Rh on Ti's site in Ti3SiC2 in P63/mmc (the lowest of the inequivalent sites) was studied in PBEsol on r2SCAN geometries (remark: not checked against measurements), where its heat of solution of rhodium (references: bulk Rh and bulk Ti) equals 2.09 eV.
Ti on Rh's site in RhAl in Pm-3m was studied in PBEsol on r2SCAN geometries (remark: not checked against measurements), where its heat of solution of titanium (references: bulk Ti and bulk Rh) equals 2.31 eV.
amorphous ZrSiO4 with one added Co atom (net charge +3, Fermi energy at midgap, cell average over ground-state sites) was studied in PBEsol on r2SCAN geometries (remark: not checked against measurements; a learned potential made the glass), where its heat of solution relative to bulk Co equals 2.73 eV and its solution energy (atomic Co reference) equals -3.09 eV.
Within PBEsol on r2SCAN geometries, an extra Al atom in amorphous HfAl2O5 (charge +3, Fermi level at mid-gap, mean over cells' lowest sites) (remark: not checked against measurements; a learned potential made the glass; the glass settled further in some cells) is found to have a heat of solution relative to bulk Al of -3.05 eV and a solution energy (atomic Al reference) of -6.86 eV.
Within PBEsol on rescaled r2SCAN geometries, Ar at a vacancy trap on the Mo sublattice of trimolybdenum silicide in Pm-3n (Ar in a Mo vacancy surrounded by 10 Mo and 4 Si, vacancy creation included, Ar supplied as gas, removed Mo to pure Mo) (remark: not checked against measurements) is found to have a heat of solution without zero-point correction of 8.52 eV and an E_sol incl. r2SCAN ZPE of 8.57 eV.
Within PBEsol on rescaled r2SCAN geometries, C at a vacancy trap on the Ru sublattice of RuTi in Pm-3m (relative to the vacancy-free host, C adjacent to 1 Ru and 4 Ti, CH4 as C source and H2 as by-product, pure Ru as reservoir for the removed Ru) (remark: not checked against measurements) is found to have a heat of solution without zero-point correction of 4.45 eV and an E_sol incl. r2SCAN ZPE of 3.90 eV.
Within DD-PBE0 on r2SCAN geometries, amorphous Ta2O5 with one added Ge atom (net charge 0, mean of per-cell minimum-energy sites) (remark: not checked against measurements; a learned potential made the glass; the glass settled further in some cells) is found to have a solution energy (atomic Ge reference) of -1.51 eV.
B at a vacancy trap on the Ta sublattice of Ta2AlC in P6_3/mmc (B adjacent to 2 Al and 4 Ta, one Al_Ta antisite formed by Al vacating its own site, E_f(vacancy) included, B source: B2H6 (releasing H2), reference state for removed Ta: pure element) was studied in r2SCAN+rVV10 on rescaled r2SCAN geometries (remark: not checked against measurements; a site further from the vacancy may bind it more), where its heat of solution without zero-point correction equals 4.26 eV and its E_sol incl. r2SCAN ZPE equals 3.87 eV.
Within r²SCAN, Ca on Si's site in WSi2 in I4/mmm (remark: not checked against measurements; may not be converged with the cell's size) is found to have a heat of solution of calcium (references: bulk Ca and bulk Si) of 3.89 eV.
The indium interstitial in Ti2AlC in P6_3/mmc was studied in r²SCAN (remark: not checked against measurements; it pushes an atom of Al off its site), where its dissolution energy of In, referenced to bulk In equals 0.81 eV.
Calcium at the molybdenum position in dimolybdenum carbide in Pbcn (rich limits from the elemental reference phases or the onset of spontaneous vacancy formation, neglecting secondary compound phases) was studied in PBEsol on r2SCAN geometries (remark: not checked against measurements), where its solution energy of Ca under Mo-rich conditions, relative to bulk Ca equals 1.84 eV and its solution energy of Ca under C-rich conditions, relative to bulk Ca equals 1.53 eV.
Within r²SCAN, osmium at the tungsten position in ditungsten carbide in P-31m (rich limits from the elemental reference phases or the onset of spontaneous vacancy formation, neglecting secondary compound phases) (remark: not checked against measurements) is found to have a solution energy of Os under W-rich conditions, relative to bulk Os of 1.12 eV and a solution energy of Os under C-rich conditions, relative to bulk Os of 1.08 eV.
Within HSE06 on r2SCAN geometries, an interstitial Ir solute atom in amorphous Si:H with c_H = 10 at.% (net charge -1, Fermi energy at midgap, cell average over ground-state sites) (remark: not checked against measurements; a learned potential made the glass; the glass settled further in some cells) is found to have a solution energy (atomic Ir reference) of -7.65 eV.
Palladium at the carbon position in zirconium carbide in Fm-3m was studied in optB86b-vdW on r2SCAN geometries (remark: not checked against measurements), where its Pd impurity formation energy, referenced to bulk Pd and diamond equals 3.47 eV.
Lithium at the molybdenum position in molybdenum mononitride in Pnma was studied in optB86b-vdW on r2SCAN geometries (remark: not checked against measurements; the perfect host can distort, which makes this less sure), where its heat of solution of lithium (references: bulk Li and bulk Mo) equals -0.77 eV.
The chlorine interstitial in vanadium nitride in P-6m2 (lowest-energy site, Cl kicks out N and occupies its site, Cl coordinated by 6 V and 9 N, host N displaced off-lattice, Cl referenced to gas-phase Cl2) was studied in PBEsol on rescaled r2SCAN geometries (remark: not checked against measurements; the lowest interstitial has a host atom off its site, which may take a high barrier to reach; in the undisturbed crystal it would dissolve less, bind to vacancies much more strongly and perhaps move faster; the small cell strains the interstitial, raising its energy), where its heat of solution without zero-point correction equals 8.27 eV and its E_sol incl. r2SCAN ZPE equals 8.34 eV.
S trapped at a vacancy in Pt in Fm-3m (S next to 8 Pt, including the vacancy's formation, S taken from H2S with release of H2) was studied in r²SCAN (remark: not checked against measurements; run without spin, though r2SCAN would give the crystal moments), where its heat of solution without zero-point correction equals 1.34 eV and its solution energy E_sol including zero-point energy equals 1.25 eV.
amorphous MgAl2O4 with one added Co atom (net charge +1, Fermi energy at midgap, cell average over ground-state sites) was studied in r2SCAN+rVV10 on r2SCAN geometries (remark: not checked against measurements; a learned potential made the glass), where its heat of solution relative to bulk Co equals 1.66 eV and its solution energy (atomic Co reference) equals -3.23 eV.
Within HSE06 on r2SCAN geometries, amorphous Nb2O5 with one added Rh atom (net charge +3, Fermi energy at midgap, cell average over ground-state sites) (remark: not checked against measurements; a learned potential made the glass) is found to have a solution energy (atomic Rh reference) of -5.68 eV.
Within r²SCAN, niobium at the tantalum position in Ta4N3 in I4/mmm (B1-derived structure with ordered vacancies, energetically preferred inequivalent site) (remark: not checked against measurements; the ideal crystal is unstable in this method) is found to have a heat of solution of niobium (references: bulk Nb and bulk Ta) of -0.27 eV.
N trapped at a vacancy of Ni in Ni3Al in Pm-3m (N next to 5 Ni, including the vacancy's formation, N taken from NH3 with release of H2, removed Ni referred to the pure element) was studied in r²SCAN (remark: not checked against measurements; run without spin, though r2SCAN would give the crystal moments), where its heat of solution without zero-point correction equals 1.97 eV and its solution energy E_sol including zero-point energy equals 1.57 eV.
Within optB86b-vdW on r2SCAN geometries, Rh on Hf's site in HfN in Fm-3m (rich limits set by the pure elements or spontaneous vacancies, ignoring other compounds) (remark: not checked against measurements) is found to have a solution energy of Rh under Hf-rich conditions, relative to bulk Rh of 3.59 eV and a solution energy of Rh under N-rich conditions, relative to bulk Rh of 1.93 eV.
Within DD-PBE0 on r2SCAN geometries, amorphous SnO2 with one added Ni atom (net charge +3, Fermi energy at midgap, cell average over ground-state sites) (remark: not checked against measurements; a learned potential made the glass) is found to have a solution energy (atomic Ni reference) of -7.71 eV.
Cadmium at the carbon position in tantalum hemicarbide in P-3m1 (rich limits from the elemental reference phases or the onset of spontaneous vacancy formation, neglecting secondary compound phases) was studied in PBEsol on r2SCAN geometries (remark: not checked against measurements), where its solution energy of Cd under Ta-rich conditions, relative to bulk Cd equals 7.33 eV and its solution energy of Cd under C-rich conditions, relative to bulk Cd equals 9.33 eV.